DD-RSH-CAM gives an iron dopant on a niobium site (FeNb) in ferroelectric LiNbO3 (remark: this charge state isn't settled) a shortest Fe–O bond length, q = +6 of 1.78 Å, a distance of the Fe atom from the lattice site, charge +6 of 1.10 Å, a shortest Fe–O bond length, q = +5 of 1.79 Å, a distance of the Fe atom from the lattice site, charge +5 of 1.14 Å, a shortest Fe–O bond length, q = +4 of 1.86 Å and a distance of the Fe atom from the lattice site, charge +4 of 0.80 Å.